[HSE06] monoclinic HfO2 in P21/c, interstitial B, net spin 0 μB at charge -1 and 1 μB at charge -2 (remark: one charge is never the lowest (negative U); such values missed their lab check): Franck–Condon shift dFC in charge state -1, from the geometry of charge state -2 = 1.49 eV, Huang-Rhys parameter for charge state -1, from the relaxed geometry of charge state -2 = 45, ħΩ (charge -1, -1/-2 configuration coordinate) = 29 meV, ħΩ (charge -2, -1/-2 configuration coordinate) = 33 meV
[HISS] β-Si3N4 in P63/m, P on N's site, on the N site with 3 Si neighbours at a mean 1.74 Å, net spin 1 μB at charge -1 and 0 μB at charge -2, in a metastable form at charge -2 (remark: one charge is never the lowest (negative U); such values missed their lab check): Franck–Condon shift dFC in charge state -1, from the geometry of charge state -2 = 2.01 eV, Huang-Rhys parameter for charge state -1, from the relaxed geometry of charge state -2 = 37, ħΩ (charge -1, -1/-2 configuration coordinate) = 51 meV, Franck–Condon shift dFC in charge state -2, from the geometry of charge state -1 = 1.51 eV, Huang-Rhys parameter for charge state -2, from the relaxed geometry of charge state -1 = 26, ħΩ (charge -2, -1/-2 configuration coordinate) = 54 meV
[r²SCAN] InGaZnO4 in P2/m, oxygen vacancy (V_{O}), with an ordered cation distribution, O site with local environment 3 In + 1 Zn, mean neighbour distance 2.12 Å, net spin moment 1 μB when the charge is +1 and 0 μB when it is 0, in a metastable geometry when it is 0 (remark: one charge is never the lowest (negative U); such values missed their lab check): Franck–Condon shift dFC in charge state +1, from the geometry of charge state 0 = 1.07 eV, Franck–Condon shift dFC in charge state 0, from the geometry of charge state +1 = 0.76 eV
[HISS] wurtzite GaN in P63mc, silver atom occupying a gallium lattice site (Ag_{Ga}), spin-polarized, total moment 3 μB at charge state +1 and 2 μB at charge state 0 (remark: such values missed their lab check): Franck–Condon shift dFC in charge state +1, from the geometry of charge state 0 = 0.40 eV, Huang-Rhys parameter for charge state +1, from the relaxed geometry of charge state 0 = 9.3, ħΩ (charge +1, +1/0 configuration coordinate) = 34 meV, Franck–Condon shift dFC in charge state 0, from the geometry of charge state +1 = 0.42 eV, Huang-Rhys parameter for charge state 0, from the relaxed geometry of charge state +1 = 9.3, ħΩ (charge 0, +1/0 configuration coordinate) = 36 meV
[r²SCAN] diamond cubic Si in Fd-3m, interstitial Cu, net spin 0 μB at charge +1 and 1 μB at charge 0 (remark: depends on the cell's size; such values missed their lab check): Franck–Condon shift dFC in charge state +1, from the geometry of charge state 0 = 0.01 eV, Huang-Rhys parameter for charge state +1, from the relaxed geometry of charge state 0 = 0.22, ħΩ (charge +1, +1/0 configuration coordinate) = 37 meV, Franck–Condon shift dFC in charge state 0, from the geometry of charge state +1 = 0.01 eV, Huang-Rhys parameter for charge state 0, from the relaxed geometry of charge state +1 = 0.21, ħΩ (charge 0, +1/0 configuration coordinate) = 36 meV
[DD-r²SCAN] zinc-blende SiGe in F-43m, interstitial Mn, an ordered alloy, net spin 5 μB at charge +2 and 4 μB at charge +1 (remark: such values missed their lab check): Franck–Condon shift dFC in charge state +2, from the geometry of charge state +1 = 0.09 eV, Huang-Rhys parameter for charge state +2, from the relaxed geometry of charge state +1 = 4.4, ħΩ (charge +2, +2/+1 configuration coordinate) = 20 meV, Franck–Condon shift dFC in charge state +1, from the geometry of charge state +2 = 0.08 eV, Huang-Rhys parameter for charge state +1, from the relaxed geometry of charge state +2 = 4.1, ħΩ (charge +1, +2/+1 configuration coordinate) = 21 meV
[HISS] 4H-SiC in P63mc, interstitial Ag, net spin 1 μB at charge 0 and 0 μB at charge -1, in a metastable form at charge 0 (remark: one charge is never the lowest (negative U); such values missed their lab check): Franck–Condon shift dFC in charge state 0, from the geometry of charge state -1 = 0.49 eV, Huang-Rhys parameter for charge state 0, from the relaxed geometry of charge state -1 = 7.7, ħΩ (charge 0, 0/-1 configuration coordinate) = 57 meV, Franck–Condon shift dFC in charge state -1, from the geometry of charge state 0 = 0.46 eV, Huang-Rhys parameter for charge state -1, from the relaxed geometry of charge state 0 = 7.0, ħΩ (charge -1, 0/-1 configuration coordinate) = 59 meV
[HISS] α-Al2O3 in R-3c, interstitial O, net spin 2 μB at charge +2 and 1 μB at charge +1 (remark: the same atoms are lower as another defect; the spin is unsure; from an extrapolated curve; such values missed their lab check): Franck–Condon shift dFC in charge state +2, from the geometry of charge state +1 = 1.63 eV, Huang-Rhys parameter for charge state +2, from the relaxed geometry of charge state +1 = 29
[HSE06] monoclinic ZrO2, chromium atom occupying a zirconium lattice site (Cr_{Zr}), spin-polarized, total moment 1 μB at charge state +1 and 2 μB at charge state 0 (remark: such values missed their lab check): Franck–Condon shift dFC in charge state +1, from the geometry of charge state 0 = 1.09 eV, Huang-Rhys parameter for charge state +1, from the relaxed geometry of charge state 0 = 28, ħΩ (charge +1, +1/0 configuration coordinate) = 34 meV, Franck–Condon shift dFC in charge state 0, from the geometry of charge state +1 = 1.29 eV, Huang-Rhys parameter for charge state 0, from the relaxed geometry of charge state +1 = 35, ħΩ (charge 0, +1/0 configuration coordinate) = 32 meV
[HSE06] low quartz (SiO2), platinum atom occupying a silicon lattice site (Pt_{Si}), total magnetic moment 1 μB for q = -1 and 0 μB for q = -2, metastable configuration at q = -2 (remark: such values missed their lab check): Franck–Condon shift dFC in charge state -1, from the geometry of charge state -2 = 1.06 eV, Huang-Rhys parameter for charge state -1, from the relaxed geometry of charge state -2 = 31, ħΩ (charge -1, -1/-2 configuration coordinate) = 26 meV, Franck–Condon shift dFC in charge state -2, from the geometry of charge state -1 = 1.13 eV, Huang-Rhys parameter for charge state -2, from the relaxed geometry of charge state -1 = 32, ħΩ (charge -2, -1/-2 configuration coordinate) = 27 meV
[HISS] beta-Ga2O3 in C2/m, nitrogen atom occupying an oxygen lattice site (N_{O}), O site type: 3 × Ga at mean 1.87 Å, spin polarization 1 μB at q = 0 and 0 μB at q = -1, metastable minimum used for q = -1 (remark: such values missed their lab check): Franck–Condon shift dFC in charge state 0, from the geometry of charge state -1 = 1.17 eV, Huang-Rhys parameter for charge state 0, from the relaxed geometry of charge state -1 = 25, ħΩ (charge 0, 0/-1 configuration coordinate) = 42 meV, Franck–Condon shift dFC in charge state -1, from the geometry of charge state 0 = 1.20 eV, Huang-Rhys parameter for charge state -1, from the relaxed geometry of charge state 0 = 24, ħΩ (charge -1, 0/-1 configuration coordinate) = 44 meV
[HSE06] alpha-Ge, substitutional sulfur atom (S_{Ge}), spin-polarized, total moment 1 μB at charge state +1 and 0 μB at charge state 0 (remark: it has rearranged away from the named sites; such values missed their lab check): Franck–Condon shift dFC in charge state 0, from the geometry of charge state +1 = 0.14 eV
[DD-r²SCAN] bixbyite In2O3, scandium atom occupying an indium lattice site (Sc_{In}), In site, CN = 6 (O), d_avg = 2.19 Å, M = 1 μB (q = +1), 0 μB (q = 0) (remark: from an extrapolated curve; such values missed their lab check): Franck–Condon shift dFC in charge state +1, from the geometry of charge state 0 = 0.87 eV, Huang-Rhys parameter for charge state +1, from the relaxed geometry of charge state 0 = 27
[DD-r²SCAN] Si2N2O in Cmc21, silicon vacancy (V_{Si}), total magnetic moment 0 μB for q = -2 and 1 μB for q = -3, metastable configuration at q = -2 (remark: a lower electronic state was found; such values missed their lab check): Franck–Condon shift dFC in charge state -2, from the geometry of charge state -3 = 2.19 eV, Franck–Condon shift dFC in charge state -3, from the geometry of charge state -2 = 4.27 eV